Simulation summary

[DFT (PBEsol)] Sr₆Al₂O in #225: K0 = 29 GPa
[MACE-MPA-0 (machine-learned potential)] KLiIrCl6 in P312: K0 = 13 GPa
[hybrid DFT (HSE06)] SrPd2CdAl in I-4m2, on the lattice of SrPd2GaAl: K0 = 95 GPa
[DFT (PBEsol)] Ti₃AuIn₂ in #123: K0 = 121 GPa
[SevenNet-l3i5 (machine-learned potential)] Na₂TlPS₄ in #121 (remark: doubtful: the cell is unstable against strain in DFT): K0 = 23 GPa
[PET-OMat-S (machine-learned potential)] AlFeO3 in R-3c: K0 = 152 GPa
[DFT (PBEsol)] NbV5 in Cmmm: K0 = 190 GPa
[DFT (PBEsol)] Fe₃GaCd₂ in #123: K0 = 128 GPa
[MACE-MPA-0 (machine-learned potential)] Co₃RuPtNi₃ in #69: K0 = 214 GPa
[DFT (PBEsol)] ScInO₃ in #148: K0 = 139 GPa
[DFT (r2SCAN)] Heusler TiCo₂Ga: K0 = 189 GPa
[SevenNet-0 (machine-learned potential)] Eu₃ScPt₄ in #123: K0 = 80 GPa